DFT results

Crystal & Symmetry & Case & Functional & Remark & Substitution energy [eV] \\
\hline
Mo3Al8 & C2/m & Sn substituting for Al (site 2 of 4), 1 in 24 & optB88-vdW & doubtful: it includes the strain energy of another functional's geometry & 1.86 \\
kawazulite (Bi$_{2}$Te$_{2}$Se) & - & substitutional hafnium impurity at the bismuth site, 1 in 14 & r²SCAN+rVV10 & doubtful: it includes the strain energy of another functional's geometry & -1.69 \\
Ge6 Si1 Sn5 & P1 & substitutional lead impurity at the tin site (next to 3 Ge and 1 Sn), 1 in 10 & rev-vdW-DF2 & doubtful: it includes the strain energy of another functional's geometry & 0.52 \\
4Hb-TaS$_{2}$ & P6$_{3}$/mmc & substitutional antimony impurity at the tantalum site (site 1 of 2), 1 in 12 & HSE06+D3(BJ) & doubtful: it includes the strain energy of another functional's geometry & 4.34 \\
Al4 As3 In2 Sb3 & P1 & substitutional phosphorus impurity at the arsenic site (next to 3 Al and 1 In), 1 in 6 & HSE06 hybrid DFT & - & 0.07 \\
In6P5As & Pm & Sn substituting for As, 1 in 4 & DFT (PBEsol) & doubtful & 1.55 \\
wolframite-type MgWO$_{4}$ & - & substitutional germanium impurity at the tungsten site, 1 in 8 & r2SCAN meta-GGA & doubtful: two programs disagree under PBEsol & 6.76 \\
Bi2 O9 Si3 & P6$_{3}$/m & substitutional rhodium impurity at the bismuth site, 1 in 4 & SevenNet-0 (machine-learned potential) & - & 3.66 \\
V4InC2Sb & P-6m2 & Hg substituting for In, 1 in 4 & DFT (PBEsol) & - & 0.15 \\
Hf1 O3 Pb1 & P-1 & substitutional nitrogen impurity at the oxygen site (next to 3 Hf), 1 in 18 & SevenNet-l3i5 (machine-learned potential) & - & 4.32 \\
Al1 O6 Sr2 Ti1 & Fm-3m & substitutional lanthanum impurity at the strontium site, 1 in 8 & SevenNet-0 (machine-learned potential) & - & -3.46 \\
C3 Hf2 Nb1 & P-3m1 & substitutional titanium impurity at the hafnium site, 1 in 8 & HSE06 hybrid DFT & doubtful: it includes the strain energy of another functional's geometry & 0.44 \\
SnGe3Si10 & R3m & Sb substituting for Ge (site 2 of 3), 1 in 9 & HSE06 hybrid DFT & doubtful: it includes the strain energy of another functional's geometry & 1.22 \\
LaRuFeP2 & I-4m2 & Hf substituting for La, 1 in 5 & HSE06 hybrid DFT & - & 1.70 \\
Hg2 S3 Se1 Zn2 & Cm & substitutional bromine impurity at the selenium site, 1 in 4 & r2SCAN meta-GGA & - & 0.69 \\
ε-TaN & P-62m & substitutional lutetium impurity at the tantalum site (6-fold site), 1 in 18 & r2SCAN meta-GGA & - & -0.78 \\